According to r²SCAN, palladium diffusing interstitially in hafnium (P6_3/mmc) has a magnetic moment of the palladium atom in the minimum-energy configuration of 0 Bohr magnetons, a relaxation volume Ω_rel of the lowest-energy state of 22.0 Å3 and a shortest Pd-Hf distance in the lowest-energy state of 2.42 Å.